Task: estimate the DFT-PBEsol result for magnesium cobalt palladium carbide (Mg2Co3Pd3C2) in P-4m2 (in the Mg2Co3Ni3C2 lattice).
Answer: DOS near EF (about ±0.2 eV) 0.442 states/eV per atom

Q: What does DFT-PBE give for Ni2GeSi in Pmn21?
A: The DOS near EF (about ±0.2 eV) is 0.261 states/eV per atom.

Task: estimate the DFT-PBEsol result for V2SeS in P-6m2.
Answer: DOS near EF (about ±0.2 eV) 0.856 states/eV per atom and mean carrier speed at the Fermi energy 3.071 10⁵ m/s

Task: estimate the DFT-PBEsol result for ordered Ta0.5Nb0.5Se4 in P422.
Answer: DOS near EF (about ±0.2 eV) 0.260 states/eV per atom, isotropic shear modulus μ (Hill approximation) 34.76 GPa, modulus of elasticity (Hill average) 85.49 GPa, elastic tensor component C11 114.1 GPa, elastic tensor component C12 27.75 GPa and elastic tensor component C13 14.24 GPa

Q: What does DFT (LDA) give for intermetallic Au2AgIn2 in P3m1 (remark: doubtful)?
A: The DOS near EF (about ±0.2 eV) is 0.330 states/eV per atom.

Q: What does DFT-r2SCAN give for intermetallic Cu2Ag5In3 in Pm (external pressure of 1.5 GPa)?
A: The DOS near EF (about ±0.2 eV) is 0.299 states/eV per atom.

Q: What does AM05 give for intermetallic FeNi2Sn3 in Cmmm?
A: The DOS near EF (about ±0.2 eV) is 0.610 states/eV per atom.

Task: estimate the LAK result for CoPdSbAs in Pmm2 (+1.2% (001) biaxial strain) (remark: doubtful: the k-mesh, or the interpolation on it, may be too coarse).
Answer: DOS near EF (about ±0.2 eV) 0.544 states/eV per atom

Task: estimate the DFT-PBE result for intermetallic SrAl4 in I4/mmm (in the SrGa4 lattice).
Answer: DOS near EF (about ±0.2 eV) 0.256 states/eV per atom

Task: estimate the DFT-PBE result for hexagonal close-packed Ru.
Answer: DOS near EF (about ±0.2 eV) 0.841 states/eV per atom and mean carrier speed at the Fermi energy 6.290 10⁵ m/s

Q: What does DFT-r2SCAN give for intermetallic TiNb2Mo5 in Cm (-1.6% (001) biaxial strain)?
A: The DOS near EF (about ±0.2 eV) is 0.632 states/eV per atom, the ΔE vs. the undeformed cell is 10.36 meV/atom and the average in-plane stress (tensile positive) is -6.028 GPa.

Task: estimate the DFT-PBEsol result for intermetallic Ag3Cu3Sn2 in Amm2 (+1.6% equibiaxial strain in (001), other strain components zero).
Answer: DOS near EF (about ±0.2 eV) 0.277 states/eV per atom and average in-plane stress (tensile positive) 3.537 GPa

Q: What does DFT-PBE give for barium titanium ruthenium oxide (Ba2TiRuO6) in Amm2 (+1.5% (001) biaxial strain) (remark: doubtful)?
A: The DOS near EF (about ±0.2 eV) is 0.383 states/eV per atom and the maximum local spin moment is 0.406 μ_B.

Q: What does DFT-PBEsol give for intermetallic Li3In in I4/mmm?
A: The DOS near EF (about ±0.2 eV) is 0.378 states/eV per atom and the mean carrier speed at the Fermi energy is 7.350 10⁵ m/s.

Task: estimate the SCAN result for Pt2Pd2GeSi3 in Pm (external pressure of 10 GPa).
Answer: DOS near EF (about ±0.2 eV) 0.227 states/eV per atom

Task: estimate the RPBE result for intermetallic RuNiTi2 in P4/mmm (in the RuNiAl2 lattice).
Answer: DOS near EF (about ±0.2 eV) 0.969 states/eV per atom and mean carrier speed at the Fermi energy 3.050 10⁵ m/s

Task: estimate the DFT-PBE result for Ti4ZnGeC2 in P-6m2.
Answer: DOS near EF (about ±0.2 eV) 0.486 states/eV per atom

Task: estimate the PBE+D3(BJ) result for ZnGeN2 in P-6m2 (at 6 GPa) (remark: doubtful).
Answer: DOS near EF (about ±0.2 eV) 0.304 states/eV per atom

Q: What does r2SCAN+rVV10 give for lead mercury telluride (PbHgTe2) in P4/mmm (remark: doubtful)?
A: The DOS near EF (about ±0.2 eV) is 0.452 states/eV per atom and the mean carrier speed at the Fermi energy is 4.994 10⁵ m/s.

Q: What does DFT-PBEsol give for FeSe2 in Pnnm (on the lattice of FeTe2)?
A: The DOS near EF (about ±0.2 eV) is 1.194 states/eV per atom, the spin polarization near the Fermi level is -52.20 % and the maximum local spin moment is 1.847 μ_B.

Q: What does DFT-PBEsol give for cesium indium bismuth chloride (Cs2InBiCl6) in P4/mmm (in the Cs2AuBiCl6 lattice) (remark: doubtful)?
A: The DOS near EF (about ±0.2 eV) is 0.157 states/eV per atom.

Q: What does LAK give for AgCuRu in P3m1 (on the lattice of AgCuAl)?
A: The DOS near EF (about ±0.2 eV) is 0.910 states/eV per atom and the mean carrier speed at the Fermi energy is 3.744 10⁵ m/s.

Task: estimate the PW91 result for K2AuPCl6 in Fm-3m.
Answer: DOS near EF (about ±0.2 eV) 0.097 states/eV per atom

Task: estimate the DFT-PBEsol result for Fe3Co in P4/mmm.
Answer: DOS near EF (about ±0.2 eV) 0.605 states/eV per atom, mean carrier speed at the Fermi energy 3.578 10⁵ m/s, spin polarization near the Fermi level 4.65 % and maximum local spin moment 2.520 μ_B